| Formula | Space group | Method | Energy difference ΔE with respect to the Imma ordered configuration [meV atom⁻¹] |
|---|---|---|---|
| PtSnS4 | P-4m2, tetragonal | HSE06 | -1.844 |